Computed values

Task: estimate the rev-vdW-DF2 result for an ordered monolayer of the phosphonic acid C12H27O3P (R-PO(OH)2 → RPO3* + H2, R = dodecyl) on adsorbate-free Ni(111) surface (4.81 molecules per nm², 1 per cell) (remark: not checked against measurements; uncertain by about 0.2 μB).
Answer: coating-induced spin moment change of the ferromagnetic slab 0.7 μB per molecule